First-principles data

At the ωB97M-V//ωB97X-D3(BJ) level, the gas-phase protolysis Pt(CH3)3Cp + HCOOH → Pt(HCOO)(CH3)2Cp + CH4 (remark: this method missed its lab check on transition metals' reaction enthalpies) shows a Gibbs free energy of reaction at 100 °C and 1 bar of -10.3 kJ/mol, a Gibbs free energy of reaction at 200 °C and 1 bar of -5.7 kJ/mol, a Gibbs free energy of reaction at 300 °C and 1 bar of -1.1 kJ/mol and a Gibbs free energy of reaction at 400 °C and 1 bar of 3.5 kJ/mol.
According to ωB97M-V//ωB97X-D3(BJ), the gas-phase reaction Si(CH3)2(N(CH3)2)2 + SiCl(OSiH3)3 → SiCl(CH3)2(N(CH3)2) + Si(OSiH3)3(N(CH3)2) (second reactant: a molecular model of a chloride; surface modeled: silica) (remark: not checked against measurements) has a Gibbs free energy of reaction at 100 °C and 1 bar of -28.2 kJ/mol, a Gibbs free energy of reaction at 200 °C and 1 bar of -29.1 kJ/mol, a Gibbs free energy of reaction at 300 °C and 1 bar of -30.1 kJ/mol and a Gibbs free energy of reaction at 400 °C and 1 bar of -31.2 kJ/mol.